Ca2SnO4(010) slab [Pbam, orthorhombic], t_film = 9.7 Å by DFT (PBEsol) -> electron affinity 2.48 eV
cubic InP(110) slab [F-43m, cubic], t_film = 12.5 Å by Vashishta (force field) -> surface energy 0.60 J/m² [experiment: surface energy 0.86 J/m² ((110) face, fracture surface energy)]
WSSe [P3m1] by PBE+SOC -> mean electron effective mass 0.72 electron masses
ordered In0.5Ga0.5P0.5As0.5(11-20) slab [P3m1, trigonal], t_film = 8.1 Å by HSEsol -> calculated smallest direct gap 2.222 eV
CsKH2F4 [I422] by DFT-LDA -> mean electronic relative permittivity 2.139, long-wavelength refractive index (mean over directions) 1.463, birefringence (extraordinary less ordinary index) -0.009
ordered Al0.5In0.5N [R3m, rhombohedral], neutral In vacancy (VIn), periodic cell with 28 atoms by HSE06 hybrid DFT -> calculated widest gap near the Fermi level 1.258 eV, calculated gap between filled and empty levels 1.258 eV, net spin moment of the cell 3 μB, largest spin moment on one atom 0.611 μB [experiment: Al0.5In0.5N (alloy, wurtzite, P63mc): optical gap 2.56 eV (film, sputtered on sapphire, degenerate n-type 10^20-10^21 cm-3, Burstein-Moss shifted)]
ordered Hf0.5Zr0.5GeO4 [I-4, tetragonal], neutral O vacancy (VO) (site 1 of 2), periodic cell with 24 atoms by HSE06@PBE -> calculated widest gap near the Fermi level 3.910 eV, calculated gap between filled and empty levels 3.910 eV
TiSiO4(010) slab [Pmc2_1, orthorhombic], t_film = 15.3 Å by DFT-LDA -> electron affinity 3.64 eV